First-principles data

LiTiPtIn (F-43m) was studied in r²SCAN, where its optical dielectric constant equals 19.89, its lowest optical phonon frequency at Γ equals 158 1/cm and its maximum zone-center phonon frequency with LO-TO splitting equals 392 1/cm.

Measurements on PbI2 (P-3m1) find an electronic permittivity of 5.9 (along c, infrared reflectivity). Within r²SCAN, lead iodide (PbI2) (P21/c) is found to have an optical dielectric constant of 6.69.

Within r²SCAN, KGe2SbTe4 (C2/m) is found to have an optical dielectric constant of 21.75.

NaAlPo2 (I4/mcm) was studied in r²SCAN, where its optical dielectric constant equals 8.44.

Within r²SCAN, lithium aluminum molybdate (LiAlMo2O8) (P-3m1) is found to have an optical dielectric constant of 3.37, a lowest optical phonon frequency at Γ of -44 1/cm and a maximum zone-center phonon frequency with LO-TO splitting of 1019 1/cm.

Within r²SCAN, K3AuSe2 (R-3c) is found to have an optical dielectric constant of 3.59.

Within r²SCAN, Cd2SbSe2I3 (R3m) is found to have an optical dielectric constant of 8.02, a lowest optical phonon frequency at Γ of 10 1/cm, a maximum zone-center phonon frequency with LO-TO splitting of 188 1/cm and a mean polar phonon frequency of 35 1/cm.

Within r²SCAN, barium fluoroiodide (BaIF) (Pnma) is found to have an optical dielectric constant of 3.18, a minimum optical vibrational frequency of 36 1/cm and a frequency of the highest phonon mode of 312 1/cm.

Within r²SCAN, Tl2HfSe3 (P21/m) is found to have an optical dielectric constant of 9.31.

Na3TlF6 (P-31c) was studied in r²SCAN, where its optical dielectric constant equals 2.02, its lowest optical phonon frequency at Γ equals 37 1/cm and its maximum zone-center phonon frequency with LO-TO splitting equals 470 1/cm.

Within r²SCAN, KLi2F3 (I4/mmm) is found to have an optical dielectric constant of 2.00.

CeP2O7 (Pca21) was studied in r²SCAN, where its optical dielectric constant equals 3.36, its lowest optical phonon frequency at Γ equals 22 1/cm, its maximum zone-center phonon frequency with LO-TO splitting equals 1211 1/cm and its mean polar phonon frequency equals 226 1/cm.